## orthorhombic ZrPtNiCu (space group Pmmm, orthorhombic)
SevenNet-0 (machine-learned potential) results
formation energy from the elements: -0.5 eV/atom

## tetragonal Mg2Os2P (space group P4/mbm, tetragonal)
r2SCAN+SOC results
formation energy from the elements: -0.2 eV/atom

## rhombohedral HgHfF6 (space group R-3, rhombohedral)
LDA results
remark: doubtful: it includes the strain energy of another functional's geometry
formation energy from the elements: -3.0 eV/atom

## cubic Na7LiO4 (space group P-43m, cubic)
LDA results
formation energy from the elements: -1.5 eV/atom

## rhombohedral ZnHfO3 (space group R3c, rhombohedral)
SCAN+rVV10 results
formation energy from the elements: -3.0 eV/atom

## orthorhombic In3AlSb4 (space group Pmm2, orthorhombic)
HSE06 results
formation energy from the elements: -0.2 eV/atom

## Sn2AsI (space group R-3m)
OFR2 results
formation energy from the elements: -0.2 eV/atom

## BaNi2Si2O7 (space group I4/mmm)
HSE06 results
remark: not the ground state
formation energy from the elements: -2.2 eV/atom